DFT results

transition-state theory on PBEsol with r2SCAN+rVV10's prefactor run on single Cu adatom at an A-type step on Cu(111) (remark: the same calculation in r2SCAN+rVV10 missed its lab check on barriers) finished: jump rate per path over the step edge to the lower terrace at 25 °C = 55 s⁻¹, jump rate per path over the step edge to the lower terrace at 100 °C = 7400 s⁻¹, jump rate per path over the step edge to the lower terrace at 250 °C = 2e+06 s⁻¹, jump rate per path over the step edge to the lower terrace at 400 °C = 4.4e+07 s⁻¹
transition-state theory on RPBE with r2SCAN+rVV10's prefactor run on single Mo adatom at a close-packed Mo(110) step with Bi occupying half of the edge sites in alternation (remark: the same calculation in r2SCAN+rVV10 missed its lab check on barriers; the adatom is metastable, as it's lower once it enters or rearranges the surface; the added element's arrangement is assumed) finished: jump rate per path over the step edge to the lower terrace at 25 °C = 5.9e-23 s⁻¹, jump rate per path over the step edge to the lower terrace at 100 °C = 7.2e-16 s⁻¹, jump rate per path over the step edge to the lower terrace at 250 °C = 8.5e-08 s⁻¹, jump rate per path over the step edge to the lower terrace at 400 °C = 0.0025 s⁻¹
transition-state theory on r2SCAN+rVV10 with PBEsol's prefactor run on single Rh adatom at an A-type step on Rh(111) with Sn in every other edge site (remark: this method missed its lab check on barriers; the slab's magnetism may be an artefact; the added element's arrangement is assumed) finished: jump rate per path over the step edge to the lower terrace at 25 °C = 0.0073 s⁻¹, jump rate per path over the step edge to the lower terrace at 100 °C = 6.1 s⁻¹, jump rate per path over the step edge to the lower terrace at 250 °C = 13000 s⁻¹, jump rate per path over the step edge to the lower terrace at 400 °C = 900000 s⁻¹
transition-state theory on PBEsol with r2SCAN+rVV10's prefactor run on a single Ir adatom at an A step (with a square microfacet), with Zn in every second site of its edge, of Ir(111) (remark: the same calculation in r2SCAN+rVV10 missed its lab check on barriers; the adatom is metastable, as it's lower once it enters or rearranges the surface; the added element's arrangement is assumed) finished: jump rate per path over the step edge to the lower terrace at 25 °C = 1.4e-07 s⁻¹, jump rate per path over the step edge to the lower terrace at 100 °C = 0.0010 s⁻¹, jump rate per path over the step edge to the lower terrace at 250 °C = 28 s⁻¹, jump rate per path over the step edge to the lower terrace at 400 °C = 7800 s⁻¹
transition-state theory on PBEsol run on single rhodium adatom at an A-type step, with its square microfacet, on Ru(0001) (remark: the same calculation in r2SCAN+rVV10 missed its lab check on barriers) finished: jump rate per path over the step edge to the lower terrace at 25 °C = 0.0013 s⁻¹, jump rate per path over the step edge to the lower terrace at 100 °C = 1.6 s⁻¹, jump rate per path over the step edge to the lower terrace at 250 °C = 5100 s⁻¹, jump rate per path over the step edge to the lower terrace at 400 °C = 450000 s⁻¹